First-principles data

LDA predicts that Cd1 S2 Se1 Zn2(112̄0) [R3m] (7.9 Å slab) has an electron affinity of 4.29 eV.
SCAN+rVV10 gives a 2D sheet of Bi1 Br4 Te2 [P1̄] (2-layer-thick film) an electron affinity of 5.62 eV.
PBEsol gives orthorhombic silver aluminate(100) (5.3 Å slab) an electron affinity of 4.12 eV.
LDA gives Al4 As4 Ga1 P1(100) [Imm2] (8.0 Å slab) an electron affinity of 4.38 eV.
WC gives As1 La1 Pt1(110) [I4₁md] (8.9 Å slab) an electron affinity of 3.46 eV.
rVV10 predicts that a sheet of 4H-AgI [P63mc] (2 layers) has an electron affinity of 4.29 eV.
SOGGA predicts that Al1 Mg2 Na1 Se4(100) [I4̄2m] (15.7 Å slab) has an electron affinity of 3.99 eV.
PBEsol gives the (001) surface of LiCaSb [Pnma] (12.3 Å film) an electron affinity of 1.90 eV.
r²SCAN+D3(BJ) predicts that Cl2 Fr1 K1(112̄0) [R3̄m] (9.3 Å slab) has an electron affinity of 1.07 eV.
MS0 predicts that Cs2 H6 Mn1 Na1(112̄0) [P3̄m1] (12.4 Å slab) has an electron affinity of 1.37 eV.
r²SCAN+D3(BJ) gives a 2D sheet of Bi2 S3 Sb2 Te3 [Pm] (1 layer thick) an electron affinity of 4.51 eV.
HSE06 predicts that Ca1 F6 Mn1(100) [C2/m] (3.9 Å slab) has an electron affinity of 5.29 eV.
HSEsol gives a sheet of CaSb2F12 [C2] (2 layers) an electron affinity of 5.20 eV.
HSE06 gives the (110) surface of MgCu2SiS2Se2 [Fmm2] (8.3 Å film) an electron affinity of 4.26 eV.
As measured, TiO2 (anatase, I41/amd) has an electron affinity of 4.2 eV. r2SCAN predicts that the (110) facet of anatase (titanium dioxide) (6.7 Å slab) has an electron affinity of 4.22 eV.
r2SCAN predicts that H1 Lu1 O1 Se1(100) [P2₁/m] (5.1 Å slab) has an electron affinity of 2.54 eV.
PBEsol gives the (010) surface of Sr2HgAsSb [Cmc21] (16.7 Å film) an electron affinity of 2.38 eV.
rVV10 gives a 2D sheet of ordered Hf₀.₈Zr₀.₂Se₂ [C2/m] (1 layer thick) an electron affinity of 5.09 eV.
HSE06+D3 gives a 2D sheet of titanium dichloride [Fmm2] (2-layer-thick film) an electron affinity of 3.06 eV.
r2SCAN gives the (10-10) surface of LiRhS2 [P-3m1] (9.3 Å film) an electron affinity of 5.33 eV.
HSE06 gives Cd3 S1 Te3 Zn1(112̄0) [R3m] (8.8 Å slab) an electron affinity of 3.66 eV.
HSEsol predicts that the (001) surface of KHSe3 [P-1] (18.9 Å film) has an electron affinity of 3.75 eV.
r²SCAN+D3(BJ) gives a 2D sheet of C2 F6 Mg1 O6 S2 [R3̄] (2-layer-thick film) an electron affinity of 0.59 eV.
HISS gives a (100) film of InGaN2 (about 8 Å thick ({11-20} on the underlying hexagonal axes)) an electron affinity of 4.04 eV.
r2SCAN gives clinopyroxene NaScGe₂O₆(001) (5.3 Å slab) an electron affinity of 3.46 eV.
HSE06 gives Ba1 Bi1 Cd1 P1 Sr1(100) [Cmc2₁] (4.6 Å slab) an electron affinity of 2.73 eV.
PBEsol+D3 gives a 2D sheet of Bi1 Si1 Te3 [P3̄1m] (2-layer-thick film) an electron affinity of 4.07 eV.
When In2O3 (Ia-3) is measured, the electron affinity is 4.5 eV. HLE17 gives the (0001) surface of corundum-type In2O3 [R-3c] (7.3 Å film) an electron affinity of 5.56 eV.
HISS gives Ni1 Ru1 Sb2 Ti2(110) [I4̄2d] (10.6 Å slab) an electron affinity of 3.79 eV.
HSEsol gives Hg1 Mg1 Te3 Zn1(010) [Cm] (4.5 Å slab) an electron affinity of 3.18 eV.
HSE06+D3(BJ) predicts that a sheet of PdSeS [P3m1] (1 layer) (remark: doubtful: this k-mesh is coarse for a metal) has an electron affinity of 4.50 eV.
MGGAC gives a 2D sheet of Hf1 S3 Se1 Zr1 [C2/m] (1 layer thick) (remark: doubtful) an electron affinity of 5.39 eV.